Calculated properties

Within r2SCAN meta-GGA, Gd2H4S (R-3m) is found to have a formation energy of -1.2 eV per atom.
Within r²SCAN+rVV10, Ba3TiSi2O9 (C2/c) is found to have a formation energy of -3.3 eV per atom.